r²SCAN+rVV10 gives monolayer H-MoTe2 on a polar monolayer of CuInP2S6 (√3×√3 on 1×1 cells, rotated by 30°, the polar layer strained to fit, the polar layer's dipole towards H-MoTe2, which lies on its side with the Cu) (remark: not checked against measurements) an interlayer E_bind of 20.10 meV/Å², an interlayer gap Δz between the interfacial atomic planes of 3.370 Å, an electrostatic potential difference (top vacuum minus bottom vacuum) of 0.603 V and an electron transfer from the polar layer to H-MoTe2 of -2.05 ×10¹² cm⁻².